DFT results

ordered Cd0.25Zn0.75Te (#156) ((0001) in-plane biaxial strain of -1.2%) was studied in bond-order (force field), where its strain energy equals 2.168 meV atom⁻¹ and its direction-averaged in-plane stress σip (positive for tension) equals -1.034 GPa.
NiBr2 (#166) ((0001) in-plane biaxial strain of +2.4%) was studied in CHGNet 0.3.0+D3(BJ) (machine-learned potential), where its strain energy equals 4.274 meV atom⁻¹ and its direction-averaged in-plane stress σip (positive for tension) equals 1.203 GPa.
Within rigid-ion Morse (force field), pyrophanite (MnTiO3) ((0001) in-plane biaxial strain of -3%) is found to have a strain energy of 24.16 meV atom⁻¹ and a direction-averaged in-plane stress σip (positive for tension) of -11.94 GPa.
LaYGeI2 (R3m) (+2% biaxial strain in the (0001) plane) was studied in LDA, where its strain energy equals 6.357 meV atom⁻¹ and its direction-averaged in-plane stress σip (positive for tension) equals 1.526 GPa.